First-principles data

At the PBEsol ΔSCF on r²SCAN+rVV10 geometries level, a surface W atom (bonded to 10 W, and to C of the adsorbate; 0.1 Å above the adsorbate-free surface's top heavy atom; one of 2 alike) beside intact adsorbed hexafluorobutadiene on adsorbate-free W(110) (θ = 0.88 nm⁻²) (remark: its lab check passed, but had no case like this; at best metastable, as a reacted form is lower) shows a W 4f7/2 core-level binding energy relative to E_F (calibrated against one experimental peak) of 31.04 eV and an E_B(W 4f7/2) − E_B(substrate W 4f7/2) of -0.36 eV.